Calculated properties

PtNi2CuTi4 (P4mm) / HSE06 / V/N 14.1 Å3/atom
Nb3Ti4Ge4 (Immm) / r²SCAN / V/N 16.8 Å3/atom
SrPdH6 (R-3m) / HSE06 / calculated VBM–CBM gap 2.77 eV
HfZrCu2Ga2 (P-6m2), +1% axial strain in the [0001] direction / r2SCAN+SOC / V/N 16.3 Å3/atom
CrRuP (Pnma), at a pressure of 5 GPa / LMBJ / largest on-site spin moment 2.615 μB
TaIr3 (I4/mmm) / MACE-MPA-0 (machine-learned potential) / Debye temperature from elastic constants 414.9 K
Fe6NO (R-3) / HSE06 / density of electronic states g(E) within roughly 0.2 eV on either side of the Fermi level 0.309 states/eV per atom / spin polarization P close to the Fermi level -28.08 % / largest on-site spin moment 3.282 μB
C4H10Cl2N6O4Zn (P21/c) / HSE06 / calculated min. direct gap 6.327 eV